Computed values

Formula	Symmetry	System	Method	Sn IS vs. CaSnO₃ or SnO₂ [mm/s]	Quadrupole splitting (QS) at the Sn site [mm/s]	Principal component of the electric field gradient at the tin site [×10²¹ V/m²]	Sn-site field-gradient asymmetry parameter
Pt5InSn	P4/mmm	119Sn Mössbauer spectrum	r2SCAN	1.34	0.44	-5.30	0.00
Hf₅Sn₃O	P6₃/mcm, no. 193	119Sn Mössbauer resonance	r2SCAN	1.58	1.20	12.6	0.99